cubic pyrochlore calcium pyrotantalate, -1.5% uniaxial strain along [111] | r2SCAN | calculated min. direct gap 2.752 eV
tetragonal ordered Sc0.5Al0.5N (P4/mmm) | TPSS | calculated min. direct gap 0.801 eV